Simulation summary

With rMS-RPBEl, we obtain for BaSr₂CaTe₄ (#10) a heat of formation of -1.78 eV/atom. Calculations on Ta₂WMoC₄ (#156) with MS-PBEl (remark: doubtful: it includes the strain energy of another functional's geometry) yield a heat of formation of -0.06 eV/atom. With r²SCAN+SOC, we obtain for VW₃CN₃ (#25) a heat of formation of -0.52 eV/atom. Calculations on NaLi₃Zr₂Se₆ (#5) with DFT (r2SCAN) yield a heat of formation of -1.54 eV/atom. Calculations on Ba₂CaZnO₄ (#65) with MACE-MPA-0 (machine-learned potential) yield a heat of formation of -2.18 eV/atom. Calculations on HfAsP (#129) with DFT (LDA) yield a heat of formation of -0.95 eV/atom. Calculations on K₄CdAsP (#160) with DFT (LDA) yield a heat of formation of -0.40 eV/atom. Calculations on Fe₂Ni (#65) with DFT-PBEsol yield a heat of formation of 0.03 eV/atom. With DFT (r2SCAN), we obtain for TaAu (Cmme) a heat of formation of -0.11 eV/atom. Calculations on TiRuNiZn (#47) with hybrid DFT (HSE06) (remark: doubtful: it includes the strain energy of another functional's geometry) yield a heat of formation of -0.51 eV/atom. With hybrid DFT (HSE06), we obtain for BaMgSiSn₂ (#119) a heat of formation of -0.26 eV/atom. With hybrid DFT (HSE06), we obtain for MoP (#187) (remark: doubtful: it includes the strain energy of another functional's geometry) a heat of formation of -0.74 eV/atom. Calculations on Ta₄Ge₃Sn (#160) with DFT-PBEsol yield a heat of formation of 0.18 eV/atom. With DFT (r2SCAN), we obtain for Ga₅As₃Sb₂ (#160) a heat of formation of -0.33 eV/atom. Calculations on Mg₃Au₂Ag (#123) with SevenNet-l3i5 (machine-learned potential) yield a heat of formation of -0.49 eV/atom. With hybrid DFT (HSE06), we obtain for Li₂AlInSe₄ (#82) a heat of formation of -1.13 eV/atom. With hybrid DFT (HSE06), we obtain for W₂TaSi₆ (#69) (remark: doubtful: it includes the strain energy of another functional's geometry) a heat of formation of -0.38 eV/atom. With SCAN, we obtain for matlockite-type BaFI (remark: doubtful: it includes the strain energy of another functional's geometry) a heat of formation of -3.25 eV/atom. Calculations on InGa5As6 (P31m) with optB88-vdW (remark: doubtful: it includes the strain energy of another functional's geometry) yield a heat of formation of -0.29 eV/atom. Calculations on Au₃Sb (#139) with r²SCAN+rVV10 yield a heat of formation of 0.12 eV/atom. Calculations on defect stannite ZnGa₂Se₄ (#121) with hybrid DFT (HSE06) yield a heat of formation of -0.77 eV/atom. Calculations on PtGaSi (#216) with DFT-PBEsol yield a heat of formation of -0.55 eV/atom. With PET-OMAD-S (machine-learned potential), we obtain for ZrIrCu (#63) a heat of formation of -0.59 eV/atom. Calculations on W₅Nb₃ (#6) with DFT (r2SCAN) yield a heat of formation of 0.13 eV/atom.